Simulation summary

When the orthorhombic Ge6Y5(010) surface (space group #65) is calculated with BEEF-vdW, on RPBE's structures, the adsorption energy ΔE_O calculated with the BEEF-vdW functional is -1.71 eV.

When the G-phase Co16Sc6Si7(100) surface is calculated with BEEF-vdW, on RPBE's structures, the adsorption energy ΔE_O calculated with the BEEF-vdW functional is -3.25 eV, the adsorption energy ΔE_N calculated with the BEEF-vdW functional is -2.66 eV and the E_ads(N) − E_ads(O) (BEEF-vdW) is 0.59 eV.